First-principles data

Calculations on the Ca_{Al}-Si_{Al} complex in α-Al₂O₃ (charge +1, spin 1/2, about C1 symmetry, nucleus: Ca with 6 O at 2.06 to 2.36 Å, part of the defect, 4.07 Å from the atom with the most spin) with DD-PBE0 on HSE06 geometries yield a CQ(⁴³Ca) of -5.08 MHz and a net spin within the atom's Voronoi cell of 0.015 electrons.
With r2SCAN on HSE06 geometries, we obtain for the Ca_{Y}-N_{O} complex in cubic Y₂O₃ (space group Ia3̄) (charge -1, spin 1/2, on the Y site with 6 O at a mean 2.28 Å, about C1 symmetry, nucleus: Ca with 5 O at 2.29 to 2.41 Å and 1 N at 2.51 Å, part of the defect, 2.51 Å from the atom with the most spin) a CQ(⁴³Ca) of 2.08 MHz and a net spin within the atom's Voronoi cell of 0.032 electrons.
Calculations on the Ca_{Ga}-Li_{Ga} complex in GaN (charge -2, spin 1/2, about Cs symmetry, nucleus: Ca with 5 N at 2.19 to 2.93 Å, part of the defect, 2.19 Å from the atom with the most spin) with r2SCAN on HSE06 geometries yield a CQ(⁴³Ca) of 1.80 MHz and a net spin within the atom's Voronoi cell of 0.042 electrons.